Computed values

Y3O [P6322] by optB86b-vdW (remark: doubtful: it includes the strain energy of another functional's geometry) → formation energy from the elements -1.53 eV atom⁻¹
Hf3V2CN4 [P3m1], on the lattice of Nb3V2CN4 by HLE17 → electronic DOS in a window of about ±0.2 eV centered on the Fermi energy 0.331 states/eV per atom, spin polarisation near the Fermi level 12.06 %
orthorhombic B2Se2ClF [Amm2] by r2SCAN+D4 → formation energy from the elements -0.96 eV atom⁻¹
LiAsF6 [Fm-3m] by hybrid DFT (HSE06) → volume 13.5 Å³ per atom
orthorhombic NbRuIrCu [Pmmm] by SCAN → volume 14.0 Å³ per atom
monoclinic VW2CN2 [C2] by vdW-DF-C09 → calculated electronic band gap 0.00 eV
rhombohedral Pb3Si5 [R3m] by MACE-MPA-0 (machine-learned potential) → formation energy from the elements 0.40 eV atom⁻¹
orthorhombic YScAg3 [Cmcm] by r2SCAN+D3(BJ)-ATM+SOC → formation energy from the elements -0.28 eV atom⁻¹